First-principles data

BiSbSTe2, sheet, +4.5% biaxial strain in its plane by DFT (r2SCAN) (remark: doubtful) => electron affinity χ 5.07 eV
MoSSe, sheet, -1.5% biaxial strain in its plane by SCAN => electron affinity χ 3.98 eV
arsenic tritelluride, sheet, +2.4% equibiaxial in-plane strain by WC => electron affinity χ 4.39 eV
molybdenum ditelluride, sheet, εyy = +4.5%, other strain components zero, y in-plane and ⊥ shortest lattice vector by DFT (LDA) => electron affinity χ 4.19 eV